the gas-phase dissociative electron attachment e⁻ + Ni(OMe) → Ni⁻ + OCH3 was studied in CCSD(T)//ωB97X-D3(BJ) (remark: not checked against measurements; spin-contaminated), where its thermochemical reaction threshold ΔE(0 K) equals 1.70 eV.

α-cristobalite SiO2(101) with 4.9 Si-CH3 per nm² and adsorbed NF3 (adsorbed without dissociation, 0.61/nm²) was studied in r2SCAN+rVV10 (remark: at best metastable, as a reacted form is lower in r2SCAN+rVV10), where its shortest nonbonded distance from N of the adsorbed species to H of the substrate surface equals 2.66 Å and its largest F-N bond length change upon adsorption equals 0.005 Å.

An O atom (bonded to 1 In, 1 Ga and 1 Zn; to 1 In, 1 Ga and 2 Zn without the defect; 3.86 Å from the defect) at interstitial H (charge +1; as a hydroxyl; nearest metals Zn at 2.4 Å, Zn at 2.5 Å, Zn at 2.6 Å, Zn at 2.8 Å and Zn at 2.9 Å) in a-In–Ga–Zn–O with cation ratio In:Ga:Zn = 1:3:6 was studied in r2SCAN meta-GGA (remark: such values missed their lab check; a learned potential made the glass; includes a lasting rearrangement of the glass), where its C_Q(¹⁷O) equals 3.10 MHz and its asymmetry ηQ of the quadrupole coupling tensor equals 0.73.

Within PBEsol + dilute-defect thermodynamics, the Vac_{Au} defect in monoclinic AlAu [P21/m] (2-fold Wyckoff position on a mirror plane (site symmetry m), lowest form of this kind found, cell angle β of 92°) (remark: the same calculation in r2SCAN missed its lab check on diffusion in compounds) is found to have an effective formation energy at 300 °C in the stoichiometric crystal of 0.91 eV, an effective formation energy at 300 °C with 0.2 at.% excess Al of 0.42 eV and an effective formation energy at 300 °C with 0.2 at.% excess Au of 1.39 eV.

An In atom (neighbours O at 2.08, 2.09, 2.10, 2.20 and 2.32 Å; nearest metal In at 3.10 Å; 2.28 Å from the defect) at an O vacancy (charge +1; the missing O was bonded to 1 In, 2 Ga and 1 Zn; nearest metals Ga at 1.8 Å, Zn at 2.1 Å, In at 2.3 Å, Ga at 2.3 Å and Ga at 3.4 Å) in am-InGaZnO4 was studied in r2SCAN meta-GGA (remark: not checked against measurements; a learned potential made the glass; it may ionize in a larger cell; this method's Ga and In couplings were 30 to 70% too small in two measured radicals; the isotropic part lacks core polarization; this form is never the stable one in HSE06), where its isotropic part of the ¹¹⁵In hyperfine tensor equals 436 MHz, its ¹¹⁵In A-tensor principal value (smallest by absolute value) equals 423 MHz, its ¹¹⁵In HFCC (intermediate-magnitude principal component) equals 425 MHz and its principal value of A(¹¹⁵In) with the largest magnitude equals 460 MHz.

Within BEEF-vdW on rev-vdW-DF2 geometries, an ordered monolayer of the phosphonic acid C10H6F17O3P (R-PO(OH)2 → RPO3* + H2, R = 1H,1H,2H,2H-perfluorodecyl) on bare Cu(111) (2.6 molecules per nm², 1 per cell) (remark: this kind of calculation missed its lab check; such changes were mostly too negative) is found to have a work function change upon coating of 1.05 eV.

cleavage of CHCC* into CH* and C2* on δ-Ni2Si(100) terminated by Ni (axis convention b < a < c) was studied in rev-vdW-DF2, where its TS bond distance of the cleaving C–C bond equals 2.07 Å, its TS imaginary mode frequency with a frozen slab (absolute value) equals 293 cm⁻¹, its q_ads(TS), net Bader charge equals -2.05 e and its zero-point energy correction to the forward activation energy equals -0.07 eV.

Within RPBE, a single Mn adatom on Ir(111) (remark: the same calculation in r2SCAN+rVV10 missed its lab check on metal adatoms) is found to have an Ead, free-atom reference (negative for exothermic adsorption) of -3.285 eV.

Within rev-vdW-DF2, the reaction CH3CHCHC* → CH2CHCHC* + H* on Si-terminated Mo3Si(110) (remark: this method missed its lab check) is found to have a reaction barrier measured from the adsorbed reactant of 1.15 eV.

Within r2SCAN+rVV10, a shorted capacitor of polar (Pca21) HfO2 (111) between N-ended VN(111) electrodes (6 cation planes thick, rock-salt VN strained to fit the film, abrupt single-domain model, polarization counted from cubic fluorite, at the interface that the polarization points away from) (remark: not checked against measurements; the electrode is strained by up to 7.3%; an electrode reconstructed) is found to have an O(film)–V(electrode) contacts per unit interface area of 4.5 per nm², a shortest O(film)–V(electrode) distance of 1.84 Å, a mean interfacial bond length between film O and electrode V of 1.94 Å, a Hf(film)–N(electrode) contacts per unit interface area of 2.2 per nm², a shortest Hf(film)–N(electrode) distance of 2.82 Å and a mean interfacial bond length between film Hf and electrode N of 2.82 Å.

Within HSE06 on r2SCAN geometries, c-Si (Fd-3m) at a substitutional Ge doping level of 9.2×10²⁰ cm⁻³ (atomic fraction 1.85%) (neutral dopants arranged periodically, fixed undoped r2SCAN cell, without spin-orbit interaction) (remark: not checked against measurements) is found to have a VBM shift upon doping, with host-core alignment of 0.013 eV, an unfolded spectral weight of the valence band maximum of 100 %, a Ge character of the VBM of 3.2 %, a host-core-aligned shift of the conduction band minimum (CBM) with doping of 0.005 eV, a fraction of spectral weight preserved at the conduction band edge of 100 % and a Ge character at the bottom of the conduction band of 2.1 %.

Within B3LYP-D4/C-PCM, the first transition state in the aqueous cleavage of the Si-Si bond of Si(SiH3)(NH2)(OH)-SiH3 (a cluster model of silicon with nitrogen) by OH⁻ (3 further explicit waters, etchant at 1 mol/L, associative path; at this point: Si-O forms) is found to have a Si–Si_LG distance (LG: leaving group) of 2.381 Å, an absolute value of the imaginary frequency of 152 cm⁻¹, a silicon–oxygen separation along the forming bond of 2.411 Å and an angle of the bond being formed to the leaving-group bond of 176 deg.